RhNi2Co3 [P4/mmm] by MACE-MPA-0 (machine-learned potential) → formation energy per atom 0.06 eV per atom
orthorhombic rubidium sodium hafnium sulfide (Rb2Na2HfS4) [C222, No. 21] by GGA-PBEsol → formation energy per atom -1.30 eV per atom
tetragonal ordered W0.5Mo0.5Pt [I4/mmm, No. 139] by PET-OMAD-S (machine-learned potential) → formation energy per atom -0.26 eV per atom
hexagonal ordered Cs0.5K0.5LaO2 [P-6m2, No. 187] by GGA-PBEsol → formation energy per atom -2.70 eV per atom
In2AlGa2P4As [Cm] by PET-OMat-S+D3(BJ) (machine-learned potential) → formation energy per atom -0.33 eV per atom
monoclinic sodium chromium molybdenum oxide (Na3CrMo2O6) [C2/m, No. 12] by HSE06 (remark: not the ground state) → formation energy per atom -1.73 eV per atom
hexagonal molybdenum gallium carbide (Mo2GaC) [P-6m2, No. 187] by mBEEF → formation energy per atom -0.05 eV per atom
cubic intermetallic SrLaAgCu [F-43m, No. 216] by GGA-PBEsol → formation energy per atom -0.09 eV per atom
tetragonal AgInGa4S4Se4 [P-42m, No. 111] by PET-OMat-S (machine-learned potential) → formation energy per atom -0.55 eV per atom
orthorhombic barium strontium cadmium bromide (BaSrCdBr6) [Imm2, No. 44] by PET-MAD-S 1.6 (machine-learned potential) → formation energy per atom -2.02 eV per atom
hexagonal intermetallic VPtNi [P-6m2, No. 187] by vdW-DF → formation energy per atom -0.35 eV per atom
trigonal Pb4CGe3 [P3m1, No. 156] by r²SCAN → formation energy per atom 0.56 eV per atom
AlB2-type HfB2 [P6/mmm] by r²SCAN → formation energy per atom -1.07 eV per atom; vs observed: formation enthalpy -1.16 eV/atom (298 K)
tetragonal intermetallic TiCdGa2 [P4/mmm, No. 123] by MS-PBEl → formation energy per atom -0.28 eV per atom
C40 vanadium disilicide [P6222, No. 180] by r²SCAN → formation energy per atom -0.47 eV per atom; vs observed: formation enthalpy -125.6 kJ/mol (hexagonal)
tetragonal ordered Cd0.25Hg0.25Zn0.5Se [P-42m, No. 111] by PET-MAD-S 1.6 (machine-learned potential) → formation energy per atom -0.68 eV per atom
In3GaAlSb5 [R3m] by r²SCAN → formation energy per atom -0.23 eV per atom
monoclinic Sr3La3P3TeSe2 [Cm, No. 8] by optB88-vdW (remark: doubtful: it includes the strain energy of another functional's geometry) → formation energy per atom -1.86 eV per atom
orthorhombic Ga2BN2P [Imm2, No. 44] by RPA@r2SCAN → formation energy per atom -0.49 eV per atom
monoclinic palladium silicide (Pd3Si) [C2/m, No. 12] by GGA-PBEsol → formation energy per atom -0.60 eV per atom; vs observed: Pd3Si (Pnma): formation enthalpy -252.3 kJ/mol, or -0.65373 eV/atom
monoclinic Sr2MgTeO6 [C2/m, No. 12] by GGA-PBEsol → formation energy per atom -2.44 eV per atom
trigonal ordered Hg0.25Zn0.75S0.75Te0.25 [P3m1, No. 156] by r²SCAN → formation energy per atom -0.64 eV per atom
cubic Sr2ScSbO6 [Fm-3m, No. 225] by r²SCAN → formation energy per atom -2.96 eV per atom
PbMgSSe [P-4m2] by r²SCAN → formation energy per atom -0.95 eV per atom
trigonal sodium lithium actinium phosphide (NaLi2AcP2) [P-3m1, No. 164] by r2SCAN+D3(BJ) → formation energy per atom -1.11 eV per atom
Ag2Au2SnPbO4 [C2] by LAK (remark: doubtful: it includes the strain energy of another functional's geometry) → formation energy per atom -0.80 eV per atom
PbF2 [P42/mnm] by GGA-PBEsol → formation energy per atom -2.29 eV per atom; vs observed: PbF2 (phase not stated): formation enthalpy -664 kJ/mol (298 K)
rhombohedral intermetallic MgLaPtAu [R3m, No. 160] by N12 → formation energy per atom -0.77 eV per atom
Ba4Mg3ZnGe4 [I-42m] by HSE06 → formation energy per atom -0.58 eV per atom
SSe2 [P41212] by AM05 (remark: doubtful: it includes the strain energy of another functional's geometry) → formation energy per atom 0.25 eV per atom
hexagonal lithium beryllium arsenide (LiBeAs) [P63/mmc, No. 194] by revTPSS → formation energy per atom -0.03 eV per atom
rhombohedral sodium iridium fluoride (NaIrF6) [R-3m, No. 166] by r²SCAN → formation energy per atom -2.03 eV per atom